First-principles data

* Ru2NiGa3 (P4/mmm): r2SCAN meta-GGA average DOS within approximately ±0.4 eV of the Fermi level 0.556 states/eV per atom, highest phonon frequency at q = 0 for the cell used in the calculation 256.4 cm⁻¹
* AgCuSb (P4/nmm): TPSS average DOS within approximately ±0.4 eV of the Fermi level 0.309 states/eV per atom
* MgYAl4 (P-3m1): HSE06 hybrid DFT average DOS within approximately ±0.4 eV of the Fermi level 0.386 states/eV per atom
* TiAl3 (P-1): DFT-LDA average DOS within approximately ±0.4 eV of the Fermi level 0.442 states/eV per atom
* SmNi2P2 (Fmmm), +3% biaxial strain in the (001) plane: HSE03 average DOS within approximately ±0.4 eV of the Fermi level 0.448 states/eV per atom, largest single-site spin moment (m_max) 5.237 μ_B
* Ni6BiSb (Cmmm): r2SCAN meta-GGA average DOS within approximately ±0.4 eV of the Fermi level 0.877 states/eV per atom, highest phonon frequency at q = 0 for the cell used in the calculation 247.0 cm⁻¹, mixing enthalpy with respect to I4/mmm Ni3Sb and I4/mmm Ni3Bi 4.854 meV/atom
* Pd6Pt2Ag (Immm): r2SCAN meta-GGA average DOS within approximately ±0.4 eV of the Fermi level 1.422 states/eV per atom, highest phonon frequency at q = 0 for the cell used in the calculation 190.1 cm⁻¹, mixing enthalpy with respect to I4/mmm Pt8Ag and I4/mmm Pd8Ag -17.06 meV/atom
* LaZrGe (Fmmm): r2SCAN meta-GGA average DOS within approximately ±0.4 eV of the Fermi level 1.199 states/eV per atom